wurtzite ZnO, Bi at the Zn position (Bi_Zn), M_tot = 1 μ_B at q = +2, M_tot = 0 μ_B at q = +1; HISS + one-dimensional multiphonon theory with HSE06 coupling (remark: from an extrapolated curve; other routes probably dominate; such values missed their lab check badly, and real capture can be far faster); direct multiphonon capture cross-section at 300 K (electron capture at charge +2) 6.3e-21 cm²
α-cristobalite SiO2(101) with 4.9 single silanols per nm², reaction O-SiHMe2* + H2O → O-SiMe2(OH)* + H2 (co-reactant's ligand exchange; following O-H* + SiH2Me2 → O-SiHMe2* + H2; the grafted Si is bonded to one O of the surface), 1.63 nm² cell; r²SCAN+rVV10; Si-O distance at the transition state (a bond that the reaction forms) 1.80 Å; H-O distance at the transition state (a bond that the reaction forms) 1.52 Å; H-H distance at the transition state (a bond that the reaction forms) 1.09 Å; O-H distance at the transition state (a bond that the reaction breaks, shorter of two) 1.03 Å; O-H distance at the transition state (a bond that the reaction breaks, longer of two) 1.13 Å; Si-H distance at the transition state (a bond that the reaction breaks) 1.86 Å
4H-SiC (#186), Ru at the Si position (Ru_Si), 4H polytype, charge +1, spin 1/2, on the hexagonal site of Si, about C1 symmetry, nucleus: Si with 4 C at 1.87 to 1.91 Å, 3.11 Å from the atom with the most spin; r²SCAN on HSE06 geometries (remark: sensitive to the k-mesh); net spin on the atom (in its Voronoi cell) 0.012 electrons
uncharged aqueous species [Sc(C4H3O6)(H2O)4], distorted capped trigonal prismatic, singlet, ligand bound by 1 alcohol O and 2 carboxyl O, protonated at alcohol O; ligand, in any protonation state: L-tartrate; B3LYP-D4/C-PCM with no outer waters; highest harmonic wavenumber 3833 cm-1
a single H adatom on Ir(100); transition-state theory on PBEsol with r²SCAN+rVV10's prefactor (remark: the same calculation in r2SCAN+rVV10 missed its lab check on barriers); rate per path of hopping in the easiest direction (25 °C) 7.3e+10 s⁻¹; rate per path of hopping in the easiest direction (100 °C) 2.3e+11 s⁻¹; rate per path of hopping in the easiest direction (250 °C) 8.6e+11 s⁻¹
oxygen vacancy (V_O) close to the interface between amorphous HfO2 and amorphous InGaZn4O7, within non-crystalline InGaZn4O7, 0.6 Å from interface no. 1; TASK (remark: one site in one model; one charge is only metastable; the glass itself may hold the carrier; the defect moves or rebonds away from this site; a lower state of another sort isn't counted; a lower structure may be missing; the same calculation in HSE06 missed its lab check); transition level above valence band of amorphous InGaZn4O7 (+2/+1) 2.61 eV
wet hydrolysis step breaking the Si–C bond of SiF3–CH2Cl, a low-k film cluster model with or without prior plasma exposure, in neat water with 3 additional explicit waters, associative route; ωB97M-V/C-PCM//B3LYP-D4 (remark: this method missed its lab check; in ωB97M-V/SMD it lies below a neighboring minimum, so is no barrier from that side); Gibbs energy of the second transition state relative to the separated reactants (H transfer, 25 °C) 21.1 kJ/mol
Zn2SnO4 (P4122), Ni on Sn's site; r²SCAN (remark: this charge state isn't settled); Bader charge of the Ni atom (defect charge +2) 1.50 e
monoclinic Ga2O3, Be–Be complex (Be_Ga–Be_Ga), charge -1, spin 1/2, on the Ga site with 4 O at a mean 1.84 Å and the Ga site with 4 O at a mean 1.84 Å, about Cs symmetry, nucleus: O with 2 Be at 1.81 Å and 1 Ga at 2.12 Å, with the most spin; HSE06; isotropic ¹⁷O hyperfine coupling a -61.0 MHz; axial ¹⁷O hyperfine coupling b (A∥ = a + 2b) -133 MHz; quadrupole coupling eQVzz/h of ¹⁷O -13.5 MHz; field-gradient asymmetry η 0.08; net spin on the atom (in its Voronoi cell) 0.889 electrons; net s spin on the atom (in its PAW sphere) 0.014 electrons
HfO2 on Si(001), Si dangling bond (backed by three Si) with added F (charge 0; 0.1 Å into the amorphous HfO2 from the interface; nearest its centre are F at 0.8 Å, Si at 0.8 Å and Si at 2.7 Å) in a stack; PBEsol on HSE06 geometries (remark: atoms' shifts narrowly missed their lab check; one small model of the interface); initial-state Hf 4f binding-energy shift caused by the defect (one atom 4.2 Å from the defect's centre) -0.03 eV; initial-state Si 2p binding-energy shift caused by the defect (one atom 4.2 Å from the defect's centre) 0.01 eV; initial-state O 1s binding-energy shift caused by the defect (one atom 4.3 Å from the defect's centre) -0.03 eV; initial-state Hf 4f binding-energy shift caused by the defect (one atom 4.6 Å from the defect's centre) -0.03 eV
V_Ga near the interface of HfO2 with the (0001) face of GaN, depth 0.9 Å in GaN, interface 1 = Ga-polar (0001) GaN meeting HfO2, 3 N + 1 O nearest neighbours; HSE06 (remark: one site in one model; the defect moves or rebonds away from this site); net spin moment (charge state +2) 1 μB; shortest distance across the vacancy, N-N (charge state +2) 1.45 Å; largest Hirshfeld spin of one atom, on N (charge state +2) 0.62 μB
indium gallium oxide (amorphous, 3 In per 1 Ga), O atom (bonded to 3 In and 1 Ga at 1.95 to 2.45 Å), no defects, quench #7; HSE06 on r²SCAN geometries (remark: such values missed their lab check; a learned potential made the glass); quadrupole coupling C_Q of ¹⁷O -2.00 MHz